Calculated properties

Within VASP (PBE), the NV defect (q = −1) in (−1, −1, +0.5)%-strained diamond with one Si in a side position and another in a back position is found to have a zero-field splitting D of 3183 MHz, a rhombic splitting E of 623 MHz and a contact coupling a of ¹³C at C1 of 164 MHz.
the NV⁻ center in 3C-SiC with Sn at a side site and Ge at a back site under (+0.9, +2, −1.6)% strain was studied in our DFT code (PBE, 216 sites), where its zero-field splitting D equals 940.5 MHz, its rhombic splitting E equals 19.3 MHz, its contact coupling a of ¹³C at C1 equals 95.4 MHz and its dipolar coupling b of ¹³C at C1 equals 19.7 MHz.